Computed values

Crystal, Space group, Theory, Result
potassium pentafluorotellurate, Pbcm, DFT-r2SCAN, nearest neighbours (Te–F) 1.90 Å; nearest neighbours (K–F) 2.68 Å
RaScF5, Cmcm, DFT-r2SCAN, field gradient Vzz (Ra) -22.5 ×10²¹ V/m²; field gradient's asymmetry (Ra) 0.34; field gradient Vzz (Sc) 5.32 ×10²¹ V/m²; field gradient's asymmetry (Sc) 0.55; quadrupole coupling size (Sc) 28.3 MHz; highest NQR line (Sc) 5.87 MHz